We ran r2SCAN on the (010) surface of BaNCSCl (P21/m) (7.0 Å film) and found that its surface energy is 0.34 J/m2.
We ran PBE on Hf2TiC3(010) surface (Cmmm) (film thickness 20.3 Å) (remark: doubtful: it includes the strain energy of another functional's geometry) and found that its surface energy is 1.78 J/m2.
We ran PBE on WN2(11-20) surface (P63/mmc) (film thickness 7.3 Å) and found that its surface energy is 3.30 J/m2.
We ran EAM (force field) on bcc Ta(001) surface (film thickness 11.5 Å) and found that its surface energy is 2.28 J/m2. In the lab, Ta (bcc, Im-3m) shows a mean surface energy of 2.8 J/m².
We ran PET-OMat-S (machine-learned potential) on PdNiAg2(110) surface (Pmmm) (film thickness 4.6 Å) and found that its surface energy is 1.04 J/m2.
When α-NaVO3(001) surface (film thickness 11.1 Å) is calculated with PBEsol, the surface energy is 0.44 J/m2.
When the (100) surface of InBi (P4/nmm) (7.3 Å film) is calculated with PBE (remark: doubtful: it includes the strain energy of another functional's geometry), the surface energy is 0.33 J/m2.
We ran PET-OMat-S (machine-learned potential) on the (110) surface of Ti2Cd (I4/mmm) (8.1 Å film) and found that its surface energy is 1.52 J/m2.
We ran PET-OMAD-S (machine-learned potential) on Na2LiCo3O6(100) surface (C2/m) (film thickness 18.9 Å) and found that its surface energy is 0.85 J/m2.
When NaHS(001) surface (P21/m) (film thickness 11.6 Å) is calculated with LDA, the surface energy is 0.27 J/m2.
We ran PET-OMat-S (machine-learned potential) on rock-salt ZrN(110) surface (film thickness 11.3 Å) and found that its surface energy is 2.27 J/m2.
We ran PET-OMAD-S (machine-learned potential) on Mo(110) surface (film thickness 8.9 Å) and found that its surface energy is 2.98 J/m2. Measurements on Mo (Im-3m) find a mean surface energy of 2.6 J/m².
When SnSi2CGe2(010) surface (Cm) (film thickness 7.4 Å) is calculated with r²SCAN+D3(BJ) (remark: doubtful: it includes the strain energy of another functional's geometry), the surface energy is 0.95 J/m2.
We ran RPBE on FeAlF5(100) surface (Immm) (film thickness 3.6 Å) (remark: doubtful: it includes the strain energy of another functional's geometry) and found that its surface energy is 0.47 J/m2.
When the (11-20) surface of Pt2Si3 (P63/mmc) (5.9 Å film) is calculated with PBE, the surface energy is 1.18 J/m2.
When B1 KF(001) surface (film thickness 10.8 Å) is calculated with PET-MAD-S 1.6+D3(BJ) (machine-learned potential), the surface energy is 0.34 J/m2.
When the (100) surface of Cu2Sb (P4/nmm) (5.9 Å film) is calculated with PBEsol, the surface energy is 1.05 J/m2.
We ran r2SCAN on ordered Cd0.2Zn0.8Se(11-20) surface (R3m) (film thickness 6.2 Å) (remark: doubtful: it includes the strain energy of another functional's geometry) and found that its surface energy is 0.41 J/m2.
We ran PET-OMat-S (machine-learned potential) on TiMo(010) surface (Cmme) (film thickness 4.5 Å) and found that its surface energy is 2.09 J/m2.
We ran SevenNet-l3i5 (machine-learned potential) on rock-salt BaSe(001) surface (Fm-3m) (film thickness 9.8 Å) and found that its surface energy is 0.27 J/m2.
When TiGaSb(100) surface (Fdd2) (film thickness 7.9 Å) is calculated with rev-vdW-DF2 (remark: doubtful: it includes the strain energy of another functional's geometry), the surface energy is 1.35 J/m2.
When ordered Ta0.5Nb0.5Al3(010) surface (C2/m) (film thickness 9.6 Å) is calculated with vdW-DF (remark: doubtful: it includes the strain energy of another functional's geometry), the surface energy is 1.91 J/m2.
When ordered NiGe0.5Si0.5(010) surface (P21/m) (film thickness 5.1 Å) is calculated with PBEsol (remark: doubtful: it includes the strain energy of another functional's geometry), the surface energy is 1.78 J/m2.
When the (001) surface of MnP-type WP (Pnma) (9.4 Å film) is calculated with PBEsol (remark: doubtful: it includes the strain energy of another functional's geometry), the surface energy is 2.57 J/m2.